formula  space group  case  method  remark  E_vac − E_CBM [eV]
ordered InSe0.75S0.25  -  neutral missing indium atom (site 8 of 8) in a sheet, 32-site supercell  HSE03  doubtful  5.9
K2BC3N3  Fdd2  (010) surface, 13.3 Å film  r2SCAN meta-GGA  -  1.2
Rb2CdO2  Pbcn  (001) surface, 12.6 Å film  r2SCAN meta-GGA  -  1.4
MgCdZnTe3  Imm2  (010) surface, 4.5 Å film  DFT (PBEsol)  -  3.3